Computed values

low-density SiO2 glass, reaction Si-O + H2O → Si-OH + H-O of one molecule with one Si-O bond, at a typical Si–O–Si linkage of 146°, breaking bond 1.61 Å, target Si bonded to 4 O, leaving O to 2 Si | rev-vdW-DF2 on r2SCAN+rVV10 geometries (remark: not checked against measurements; the glass is a bond-switching model) | pre-reaction complex (PRC) formation energy from the free gas molecule and the empty glass host -0.37 eV
P-doped (11-21)[1-100] symmetric tilt grain boundary in hcp Ru, with 1.19 solute atoms per square nanometre | GGA-PBEsol (remark: the same calculation in r2SCAN missed its lab check) | segregation energy at the most stable site, relative to the most stable site in bulk Ru (negative = bound) -1.14 eV
Cu (Fm-3m), substitutional Ru (Ru_Cu) | r²SCAN | partial charge on ruthenium from Bader analysis -0.23 e | local magnetic moment on Ru 0.0 Bohr magnetons | relaxation volume ΔV_rel 3.1 Å3 | shortest ruthenium-copper distance 2.56 angstrom
β-Si3N4 (P63/m), Ge on Si's site next to P on Si's site, charge +1, atom: N with 1 P at 1.64 Å, 1 Si at 1.77 Å and 1 Ge at 1.88 Å, 1.6 Å from the defect | PBEsol ΔSCF on r2SCAN geometries (remark: such values missed their lab check) | N 1s binding energy shift with respect to the corresponding site in the pristine bulk 1.27 eV | ΔEB(N 1s) relative to the perfect-crystal N site average 1.37 eV
amorphous InGaZnO4 quenched at 270 K/ps, O atom (bonded to 1 In and 2 Ga; 3.17 Å from the defect) at an O vacancy holding one H (charge -1; as H on metal; the missing O was bonded to 2 In and 2 Ga; nearest metals Ga at 1.8 Å, Ga at 2.3 Å, In at 2.5 Å, Zn at 3.4 Å and In at 3.5 Å) | HSE06 on r2SCAN geometries (remark: such values missed their lab check; a learned potential made the glass; the structure isn't a minimum in HSE06; it may ionize in a larger cell; metals trap two of the electrons, and in HSE06 such forms are almost never as stable as charge +1; includes a lasting rearrangement of the glass) | C_Q(¹⁷O) 6.27 MHz
reaction Mo(PF3)6(g) + 18 chd(g) → Mo(s) + 18 C6H6(g) + 6 PH3(g) + 18 HF(g), chd: 1,3-cyclohexadiene | ωB97M(2) with measured sublimation enthalpies (remark: the same calculation in ωB97M-V missed its lab check) | reaction enthalpy at 298 K 6.93 eV
amorphous HfO2 with 6.7 OH per nm², reaction O-H* + Hf(NEtMe)4 → O-Hf(NEtMe)3* + HNEtMe (Hf(NEtMe)4 = tetrakis(ethylmethylamido)hafnium) at a full inhibitor layer of aniline (bound by aniline + OH* → C6H6N* + H2O; 4.2 per nm²), 1.19 nm² cell | ωB97M-V//r2SCAN+rVV10 (remark: not checked against measurements; a surface atom is drawn up, over an unknown barrier; an unconfirmed saddle; crowded by its periodic images; one patch of a glass that a learned potential made) | activation energy Ea referenced to the adsorbed state 2.13 eV
hydroxylated monoclinic ZrO2 (-111) surface with a bridging OH density of 4.5 nm⁻², reaction O-[C3H9Si]* + HfCl4 → O-HfCl3* + [C3H9Si]Cl at a full inhibitor layer of (dimethylamino)trimethylsilane (bound by SiMe3(NMe2) + H* → SiC3H9* + C2H7N; 3.0 per nm²), less one molecule per cell,, A = 1.33 nm² per cell | ωB97M-V//r2SCAN+rVV10 (remark: not checked against measurements) | apparent activation energy relative to the separated reactants -1.23 eV | activation energy Ea referenced to the adsorbed state 1.37 eV | E(adsorbed products) − E(separated reactants) -2.68 eV | reaction energy from the separated reactants to the separated products -1.68 eV
the reaction CHCCHC* → CHCCH* + C* on Ir(111) | optB88-vdW//rev-vdW-DF2 (remark: the same calculation in rev-vdW-DF2 missed its lab check) | activation barrier relative to the adsorbed reactant 1.57 eV
TS of SiCl(CH3)3 + Si(NH2)(OSiH3)3 → Si(CH3)3(NHSi(OSiH3)3) + HCl (gas phase), singlet path, step 2 of 2; second reactant: a molecular model of an amino group on oxide; surface modeled: silicon oxynitride | ωB97X-D3(BJ) | H-Cl bond distance (bond that forms during the reaction) 1.51 angstrom | Mayer bond order for the hydrogen–chlorine bond established in the course of the reaction 0.63
wurtzite AlN with Zn on 16.7% of the cation sites and Hf on 16.7% of the cation sites, (0001) film at 0% biaxial strain, one quasi-random Al32Zn8Hf8N48 cell | GGA-PBEsol (remark: not checked against measurements) | piezoelectrically stiffened longitudinal sound velocity along the c axis 7.30 km/s
WAl4 (Cm), after r2SCAN structural relaxation, unit cell with c < a < b | PBEsol + Boltzmann transport with a constant relaxation time (remark: the same calculation in r2SCAN missed its lab check on Hall coefficients for a constant mean free path; the mean Hall coefficient's sign depends on the scattering that is assumed; so anisotropic that a polycrystal's value can lie far from the mean) | ordinary Hall coefficient R0 in the weak-field limit at 295 K, averaged over directions (negative for electron-like carriers) -4.79 ×10⁻¹⁰ m³/C
single Ta atom on freestanding pristine monolayer 1H-WS2, activated state for permeation through the membrane | r2SCAN+rVV10 | ΔE_def(sheet) 8.86 eV
SiMe3F adsorbed on bare Rh(111), coverage 1.01 per nm², intact | r2SCAN+rVV10 | minimum F-Rh distance between adsorbate F and surface Rh 2.45 angstrom | largest change in d(Si–F) from the free to the adsorbed molecule 0.026 angstrom
gaseous ZrHCl2⁻, triplet, anion of: dichlorohydridozirconium | ωB97X-D3(BJ) (remark: a ground state's spin is unsure) | harmonic wave number ν̃ of vibration 1 of 6 in order of increasing energy 68 cm-1 | harmonic wave number ν̃ of vibration 2 of 6 in order of increasing energy 116 cm-1 | harmonic wave number ν̃ of vibration 3 of 6 in order of increasing energy 298 cm-1 | harmonic wave number ν̃ of vibration 4 of 6 in order of increasing energy 304 cm-1 | harmonic wave number ν̃ of vibration 5 of 6 in order of increasing energy 332 cm-1 | harmonic wave number ν̃ of vibration 6 of 6 in order of increasing energy 1348 cm-1
amorphous InGaZnO_x (In/Ga/Zn molar ratio 4/2/3), 24 Zn atoms, defect-free, melt-quenched sample 3 | r²SCAN (remark: such values missed their lab check; a learned potential made the glass) | avg. ⁶⁷Zn QCC magnitude (C_Q, all sites) 23.9 MHz | average magnitude of C_Q(⁶⁷Zn) for the 19 Zn atoms bonded to 4 O 21.4 MHz | average magnitude of C_Q(⁶⁷Zn) for the 3 Zn atoms bonded to 5 O 21.8 MHz
(10-12) twin boundary in WC-type WC | PBEsol + spin-orbit coupling + Landauer transport (remark: the same calculation in r2SCAN missed its lab check on pure metals' clean boundaries) | ASR (area-specific resistance) 4.78 fΩ m² | mean electron reflectivity 55.5 % | G/A (Landauer) 0.1162 ×10¹⁵ S/m²
chlorine at the coincidence-lattice interface of rhodium (111) with the (0001) face of β-phase Si3N4, Γ = 1/1.56 atoms/nm², 25:3 interface supercell, twisted by 30°, Si3N4 lattice strained 2% and 2% | r²SCAN (remark: not checked against measurements; an idealized interface, with no sites tried inside the Si3N4; the host has moments that may be an artifact; may not be fully relaxed; includes a transfer of charge that parted faces wouldn't have) | free-surface segregation energy, solute on the Si3N4 fracture surface, referenced to a substitutional site in bulk rhodium (negative if bound) -4.79 eV